Computed values

Within PBEsol, the (10-10) surface of TiCrAlC (space group P-3m1) (12.8 Å film) (remark: doubtful) is found to have a theoretical band gap of 0.00 eV.